First-principles data

Formula	Method	Remark	Average coordination number of O
amorphous indium-gallium-zinc oxide with a cation ratio of In:Ga:Zn = 1:3:6	DFT (r2SCAN)	a learned potential made the glass	3.55